In₂ZnCu₂Se₃S₂ (#8) by PET-OMAD-S (machine-learned potential) -> wavenumber of the lowest-lying optical phonon at the Brillouin zone centre (negative if imaginary) 39.60 cm^-1
IrFe₄ (#87) by SevenNet-0 (machine-learned potential) -> wavenumber of the lowest-lying optical phonon at the Brillouin zone centre (negative if imaginary) 112.7 cm^-1
CuLaN (#131) by MACE-MPA-0 (machine-learned potential) -> wavenumber of the lowest-lying optical phonon at the Brillouin zone centre (negative if imaginary) 67.12 cm^-1
WReSe₃Te (#156) by rVV10 -> wavenumber of the lowest-lying optical phonon at the Brillouin zone centre (negative if imaginary) 19.20 cm^-1
Ga₃Sc₂La (#123) by r2SCAN -> wavenumber of the lowest-lying optical phonon at the Brillouin zone centre (negative if imaginary) 76.32 cm^-1
Mg2Zn2S3Te (Amm2) by PET-OMat-S (machine-learned potential) -> wavenumber of the lowest-lying optical phonon at the Brillouin zone centre (negative if imaginary) 49.72 cm^-1
In3GaAs4 (P-4m2), +0.75% biaxial strain in the (110) plane by r2SCAN -> wavenumber of the lowest-lying optical phonon at the Brillouin zone centre (negative if imaginary) 49.24 cm^-1
Sn₈Rh₃Co (#89) by MACE-MPA-0 (machine-learned potential) -> wavenumber of the lowest-lying optical phonon at the Brillouin zone centre (negative if imaginary) 58.01 cm^-1
HfSe2 (R-3m), at 2 GPa by rev-vdW-DF2 -> wavenumber of the lowest-lying optical phonon at the Brillouin zone centre (negative if imaginary) 100.1 cm^-1
LiRhF4 (Cmmm), +1.2% uniaxial strain along [010] by HSE06 -> wavenumber of the lowest-lying optical phonon at the Brillouin zone centre (negative if imaginary) 70.00 cm^-1
Rh₃Ru₃MoW (#38) by PET-OMAD-S (machine-learned potential) -> wavenumber of the lowest-lying optical phonon at the Brillouin zone centre (negative if imaginary) 103.2 cm^-1
TiCu3 (Fm-3m) by HSE06 -> wavenumber of the lowest-lying optical phonon at the Brillouin zone centre (negative if imaginary) 147.0 cm^-1